Simulation summary

Within r2SCAN, orthorhombic TiNb2Bi in #63 is found to have an abs(CQ) for Bi of 79.4 MHz and a maximum bismuth nuclear quadrupole resonance (NQR) frequency of 12.5 MHz.
rhombohedral HgCdTeS in #160 was studied in r²SCAN+rVV10, where its abs(CQ) for S equals 0.599 MHz and its maximum sulfur nuclear quadrupole resonance (NQR) frequency equals 0.299 MHz.